ThRhGa in P31m, No. 157, neutral Ga_Rh (next to 3 Ga and 6 Th), 27 atoms/cell
functional: r²SCAN
DOS within ~0.4 eV of EF: 0.589 states/eV per atom

HfAl3 in Fmmm
functional: PW91
DOS within ~0.4 eV of EF: 0.298 states/eV per atom

InAl3C3 in P-6m2
functional: MS2
DOS within ~0.4 eV of EF: 0.234 states/eV per atom

tetragonal WSi2 in I4/mmm, No. 139, -2.4% biaxial strain in the (001) plane
functional: RPBE
DOS within ~0.4 eV of EF: 0.143 states/eV per atom

HfNi5 in F-43m, No. 216, Pt_Ni (16-fold site), 1-in-20 replacement
functional: PBEsol
remark: doubtful
DOS within ~0.4 eV of EF: 1.053 states/eV per atom

LaRu2P2 in I4/mmm
functional: PBE
DOS within ~0.4 eV of EF: 0.513 states/eV per atom

Nb2W2S5TeSe2 in Pm, No. 6
functional: LDA
remark: doubtful: the average over energy may be far from the value at the Fermi level itself, and can even change the other way
DOS within ~0.4 eV of EF: 0.348 states/eV per atom

IrPtGeSi in Pm, No. 6, -1.5% biaxial strain in the (001) plane, indexed on the ordered cell
functional: vdW-DF-C09
DOS within ~0.4 eV of EF: 0.186 states/eV per atom

WMoN2 in P63/mmc
functional: SCAN
DOS within ~0.4 eV of EF: 0.384 states/eV per atom

1T-PtTe2, Sb_Te, 16.7% Sb-doped
functional: LDA (VWN)
DOS within ~0.4 eV of EF: 0.312 states/eV per atom

CoNiCu2Al6 in P3m1, No. 156, Au_Cu (next to 8 Al and 3 Co), 1-in-6 replacement
functional: LDA
DOS within ~0.4 eV of EF: 0.236 states/eV per atom

SnPtSe4, Bi substituting for Sn in a sheet, 25% Bi
functional: PBEsol
DOS within ~0.4 eV of EF: 0.162 states/eV per atom

MoCrAl in I4mm, No. 107
functional: rev-vdW-DF2
DOS within ~0.4 eV of EF: 0.758 states/eV per atom

monoclinic NbTe2, neutral V_Te (site 3 of 3), 27 atoms/cell
functional: r²SCAN
DOS within ~0.4 eV of EF: 0.481 states/eV per atom

IrCuAl4 in I422, No. 97
functional: r²SCAN+rVV10
DOS within ~0.4 eV of EF: 0.372 states/eV per atom

PtSSe in P3m1, No. 156
functional: GFN1-xTB (tight binding)
DOS within ~0.4 eV of EF: 0.285 states/eV per atom

vulcanite CuTe, neutral V_Cu, 32 atoms/cell
functional: r²SCAN+D3(BJ)
DOS within ~0.4 eV of EF: 0.406 states/eV per atom

Ti4Si3Ge in Fmmm, No. 69
functional: PBEsol
DOS within ~0.4 eV of EF: 0.611 states/eV per atom

CuZnS2 in P3m1, No. 156, neutral Cu_Zn, +2% biaxial strain in the (0001) plane, 36-atom supercell
functional: PBEsol
DOS within ~0.4 eV of EF: 0.564 states/eV per atom

AgSe in F-43m, No. 216
functional: PBE+D3(BJ)
DOS within ~0.4 eV of EF: 0.827 states/eV per atom

Ti2HfCN2 in I4/mmm
functional: r²SCAN
DOS within ~0.4 eV of EF: 0.362 states/eV per atom

CrB-type NiB
functional: LDA
DOS within ~0.4 eV of EF: 0.337 states/eV per atom

Hf2S2SeTe in P3m1
functional: rVV10
remark: doubtful: the average over energy may be far from the value at the Fermi level itself, and can even change the other way
DOS within ~0.4 eV of EF: 0.247 states/eV per atom

(11-20)-oriented CoSe surface in P6_3/mmc, No. 194, d_slab = 5.3 Å
functional: PBEsol
DOS within ~0.4 eV of EF: 0.895 states/eV per atom